Computed values

[DFT-PBE] ordered Ga0.8Al0.2Sb(100) surface [Imm2, no. 44], 6.6 Å film: EA = 4.5 eV
[HSE06@PBE] MgS (magnesium sulfide), (001) thin film, about 10 Å thick, with Sn for the outermost Mg: EA = 3.4 eV
[DFT (LDA)] Bi2Sb2SeTe5 [C2/m, no. 12], two-dimensional crystal, 2 layers: EA = 4.8 eV
[DFT-PBE] KMgAs(100) surface [P4/nmm, no. 129], 6.9 Å film: EA = 3.0 eV